Computed values

Crystal & Space group & Method & Result \\
\hline
tetragonal Ca3 Mn2 O6 & I4/mmm, #139 & DFT-r2SCAN & mean atomic spin moment of manganese including its induced spin density 3.75 Bohr magnetons \\
monoclinic Co1 F4 Na1 & P2$_{1}$/c, #14 & r2SCAN+U & mean atomic spin moment of cobalt including its induced spin density 4 Bohr magnetons \\
tetragonal F6 Mg2 Mn1 & P4$_{2}$/mnm, #136 & r2SCAN+U & mean atomic spin moment of manganese including its induced spin density 5 Bohr magnetons \\
BaVS3 & Cc & DFT-r2SCAN & mean atomic spin moment of vanadium including its induced spin density 1 Bohr magnetons \\
tetragonal Cr2 Ni1 V3 & P4/mmm, #123 & DFT-r2SCAN & mean atomic spin moment of chromium including its induced spin density 1.77 Bohr magnetons \\
trigonal Co1 Eu2 O2 S2 Zn1 & P3m1, #156 & r2SCAN+U & mean atomic spin moment of cobalt including its induced spin density 2.8 Bohr magnetons \\
rhombohedral Cr1 O6 Ti1 V2 & R3, #146 & DFT-r2SCAN & mean atomic spin moment of chromium including its induced spin density 2.83 Bohr magnetons \\
trigonal Al1 In1 Ir1 O6 & P$\bar{3}$1c, #163 & DFT-r2SCAN & mean atomic spin moment of iridium including its induced spin density 2.65 Bohr magnetons \\
monoclinic Cd2 Fe1 Na3 O6 & C2/m, #12 & r2SCAN+U & mean atomic spin moment of iron including its induced spin density 3 Bohr magnetons \\
GdCu3Mn4O12 & Im-3 & DFT-r2SCAN & mean atomic spin moment of gadolinium including its induced spin density 6.96 Bohr magnetons; mean atomic spin moment of manganese including its induced spin density 2.48 Bohr magnetons \\
MgNb4VO12 & P1 & r2SCAN+U & mean atomic spin moment of vanadium including its induced spin density 3 Bohr magnetons \\
TiCoIr2 & P4/mmm & DFT-r2SCAN & mean atomic spin moment of cobalt including its induced spin density 1.31 Bohr magnetons \\